First-principles data

Formula, Space group, Theory, Debye characteristic temperature from elastic data [K]
V2GaC, R3m, DFT-PBEsol, 662.1
CaGeAs2O8, C2/m, DFT-PBEsol, 479.1
MgPb2SSe2, P-3m1, DFT-PBEsol, 235.8
In2GaAl2As5, Imm2, PET-MAD-S 1.6+D3(BJ) (machine-learned potential), 297.6
NbRuCo2, P4/mmm, DFT-r2SCAN, 517.5
KBa2AsO5, Immm, DFT-PBEsol, 308.7
SrPbO3 (strontium plumbate), C2/m, SevenNet-l3i5+D3(BJ) (machine-learned potential), 235.5
V4Pd, Fmmm, DFT-HSE06, 364.6